r2SCAN+rVV10 shifted to the HSE06 gap predicts that triclinic RuRbHCl<sub>6</sub> (No. 2) has a direct-transition absorption coefficient α(589 nm) of 3.0 per μm.
r2SCAN+U shifted to the HSE06 gap gives orthorhombic MoVSr<sub>2</sub>O<sub>6</sub> (No. 67) a direct-transition absorption coefficient α(589 nm) of 23 per μm.
r2SCAN+rVV10 shifted to the HSE06 gap gives orthorhombic CrFeRb<sub>2</sub>Se<sub>4</sub> (No. 70) a direct-transition absorption coefficient α(589 nm) of 5.0 per μm.
r2SCAN+rVV10 shifted to the HSE06 gap gives orthorhombic ZrICl<sub>2</sub> (No. 63) a direct-transition absorption coefficient α(589 nm) of 20 per μm.